Calculated properties

DFT-PBE gives a 2D slab of Sn₄SO₃ (remark: doubtful: it includes the strain energy of another functional's geometry) a mixing energy relative to isostructural SnO and SnS sheets of 86.37 meV atom⁻¹.